Task: estimate the GLLB-SC result for MgCN2 (R-3m, #166).
Answer: effective mass of electrons 1.12 m_e